{"formula": "alpha-Al2O3", "sg": "#167", "case": "vacancy–Hf defect pair (V(Al)–Hf(Al)), charge -1, spin 1/2, about C1 symmetry, nucleus: O with 4 Al at 1.86 to 2.02 Å, 2.5 Å from the atom with the most spin", "xc": "r2SCAN on HSE06 geometries", "net unpaired spin inside the atomic Voronoi polyhedron [electrons]": 0.120}
{"formula": "adsorbate-free InSb(110)", "case": "reaction Zn(CH3)2(g) → ZnCH3* + CH3* (dissociative adsorption; ZnCH3 goes to the Sb atom and CH3 to the In atom) at two bonded surface atoms (bare In and bare Sb), 1.80 nm² cell", "xc": "HSE06-D3(BJ)//r2SCAN+rVV10", "remark": "r2SCAN+rVV10 missed its lab check on barriers; a lower path may exist", "Ea (relative to the adsorbed state) [eV]": 0.58, "ΔE‡ measured from the infinitely separated reactants [eV]": -0.28, "energy barrier of the reverse step [eV]": 0.80, "max(Ej − Ei) over all states i and later states j of the reaction path [eV]": 0.58}